Simulation summary

vacuum-separated ZrO2 (011) slab containing 6 cation planes and constructed from the non-centrosymmetric orthorhombic structure (space group Pca2_1), polar axis along c, 1×2 supercell, 1 O²⁻ transferred from the negative to the positive surface per 76 Å²
functional: HSE06 on r2SCAN+rVV10 geometries
remark: not checked against measurements; the k-mesh can miss a band edge
ionisation energy (polarization's positive face): 6.85 eV
ionisation energy (polarization's negative face): 6.52 eV
electron affinity (polarization's positive face): 1.97 eV
electron affinity (polarization's negative face): 1.64 eV
calculated band gap (counting any surface states): 4.88 eV

free-standing β-Ga2O3 (010) slab (C2/m phase) with 7 cation layers, indices in the a, b, c = 12.2, 3.0, 5.8 Å setting, adsorbate-free
functional: one-shot HSE06 on r2SCAN+rVV10 orbitals and geometries
remark: not checked against measurements; it may have no barrier to the lower form; only metastable; the k-mesh can miss a band edge
ionisation energy (face with the higher vacuum level): 7.45 eV
ionisation energy (face with the lower vacuum level): 7.25 eV
electron affinity (face with the higher vacuum level): 4.51 eV
electron affinity (face with the lower vacuum level): 4.32 eV
calculated band gap (counting any surface states): 2.94 eV

vacuum-separated HfO2 (101) slab containing 8 cation planes and constructed from the non-centrosymmetric orthorhombic structure (space group Pca2_1), polar c axis, 3 O adsorbed as peroxide per 36 Å² cell on each surface
functional: r2SCAN+rVV10
remark: not checked against measurements; it may have no barrier to the lower form; only metastable; the k-mesh can miss a band edge
ionisation energy (polarization's positive face): 4.48 eV
ionisation energy (polarization's negative face): 7.35 eV
electron affinity (polarization's positive face): 3.51 eV
electron affinity (polarization's negative face): 6.38 eV
calculated band gap (counting any surface states): 0.97 eV

free-standing (-111) slab of monoclinic (P21/c) HfO2 with 6 cation layers, bare, doped with 1 Al for Hf and 1 interstitial H per 44 Å² cell, dopants in the second cation layer
functional: r2SCAN+rVV10
remark: not checked against measurements; the k-mesh can miss a band edge
ionisation energy (face near the dopants): 6.89 eV
ionisation energy (far face): 6.73 eV
electron affinity (face near the dopants): 2.80 eV
electron affinity (far face): 2.64 eV
calculated band gap (counting any surface states): 4.09 eV

vacuum-separated Hf0.5Zr0.5O2 (001) slab containing 6 cation planes and constructed from the non-centrosymmetric orthorhombic structure (space group Pca2_1), 3 F⁻ added at the positive polar surface and 3 F replacing O at the negative one per 53 Å², 1×2 in-plane supercell, polar c axis, Hf planes alternating with Zr planes
functional: r2SCAN+rVV10
remark: the same calculation in HSE06 missed its lab check; it may have no barrier to the lower form; only metastable; the k-mesh can miss a band edge
ionisation energy (from the bulk band edge, polarization's positive face): 7.68 eV
ionisation energy (from the bulk band edge, polarization's negative face): 7.82 eV

free-standing (100)-oriented anatase TiO2 film (I41/amd, 8 cation layers thick), under +2% biaxial strain, clean surfaces
functional: r2SCAN+rVV10
remark: the same calculation in HSE06 missed its lab check; the k-mesh can miss a band edge
ionisation energy (from the bulk band edge, mean of both faces): 7.46 eV

vacuum-separated ZrO2 (100) slab containing 6 cation planes and constructed from the non-centrosymmetric orthorhombic structure (space group Pca2_1), polar axis along c, 1×2 supercell, clean surfaces, 2 Al substituting for Zr in the outermost cation layer, 1 O vacancy, both per 51 Å² supercell
functional: one-shot HSE06 on r2SCAN+rVV10 orbitals and geometries
remark: not checked against measurements; the k-mesh can miss a band edge
ionisation energy (face near the dopants): 8.71 eV
ionisation energy (far face): 8.18 eV
electron affinity (face near the dopants): 3.64 eV
electron affinity (far face): 3.12 eV
calculated band gap (counting any surface states): 5.06 eV

free-standing wz-AlN(10-10) (bulk space group P6_3mc, thickness of 6 cation layers), before adsorption
functional: one-shot HSE06 on r2SCAN+rVV10 orbitals and geometries
remark: not checked against measurements; the k-mesh can miss a band edge
ionisation energy (mean of both faces): 6.46 eV
electron affinity (mean of both faces): 2.48 eV
calculated band gap (counting any surface states): 3.97 eV

substrate-free film with 3 layers of cations cut parallel to (100) from a theta-phase Al2O3 crystal (C2/m), indices in the a, b, c = 11.8, 2.9, 5.6 Å setting, adsorbate-free
functional: HSE06 on r2SCAN+rVV10 geometries
remark: this method missed its lab check; the k-mesh can miss a band edge
ionisation energy (from the bulk band edge, face with the higher vacuum level): 10.48 eV
ionisation energy (from the bulk band edge, face with the lower vacuum level): 7.79 eV